formula; case; theory; Wiberg bond index (WBI) for the Al-N bond to the departing group; q_IAO(central Al) [e]; q_IAO(leaving N) [e]
AlN cluster model AlCl2(H2O)-NHAl(OH)2(H2O) in the intermediate state of its Al–N bond-breaking reaction with H3PO4 in water; "3 further explicit waters, etchant at 1 mol/L, a path on which the metal first binds the new group; at this point: with the bond whole and a new group other than water on the metal"; ωB97M-V/SMD//B3LYP-D4; 0.41; 1.18; -1.04